DFT results

Within PET-MAD-S 1.6 (machine-learned potential), Cu₁₀Sn₅Te₁₃I₂ (P1) (close pair) is found to have a defect–defect interaction energy (negative if attractive) of 0.361 eV.